Computed values

rock-salt MgO with 4 Be for Mg in 16 formula units, one quasi-random cell, (111) film at +1% biaxial strain, space group P1 by r²SCAN+rVV10 (remark: not checked against measurements; for one orientation of the dopants) => relative contribution of O orbitals to the VB edge 0.97, relative contribution of O orbitals to the CB edge 0.51, relative contribution of Mg orbitals to the CB edge 0.34, relative contribution of Be orbitals to the CB edge 0.15
low-density non-crystalline InGaZnO₄ (mass density 5.24 g/cm³), Ga atom (neighbours O at 1.80, 1.84, 1.86 and 1.88 Å; nearest metal Zn at 3.15 Å; 2.41 Å from the defect) at interstitial H (charge +1; as a hydroxyl; nearest metals Ga at 2.4 Å, In at 2.6 Å, Zn at 3.2 Å, Zn at 3.4 Å and Ga at 3.8 Å) by HSE06 ΔSCF on r²SCAN geometries (remark: not checked against measurements; a learned potential made the glass; the structure isn't a minimum in HSE06; without the cell's charged background, about 0.2 eV higher per unit of positive charge) => Ga 2p XPS binding energy shift vs. the mean over Ga atoms in the defect-free film 0.36 eV
C (Fd3̄m, no. 227), Ge_C–V_C center, total spin moment of 1 μB in the -1 charge state and 0 μB in the -2 charge state by HSE06 => transition level ε(2−/1−) measured from the VBM 2.76 eV, transition level ε(2−/1−) measured down from the CBM 2.53 eV
Ge (Fd3̄m, no. 227), primary Ge recoil, primary knock-on atom with 4 bonds to germanium, 0 K simulation cell of 144 atoms, launched roughly 3° off [1̄1̄1̄] and 69° from head-on toward a bonded neighbor, launch line passing 2.1 Å from the germanium atom 4.2 Å ahead by r²SCAN molecular dynamics => maximum PKA displacement at a recoil energy of 6.91 eV 2.66 Å, maximum PKA displacement at a recoil energy of 8.29 eV 3.15 Å, maximum PKA displacement at a recoil energy of 9.09 eV 3.46 Å, maximum PKA displacement at a recoil energy of 9.95 eV 5.38 Å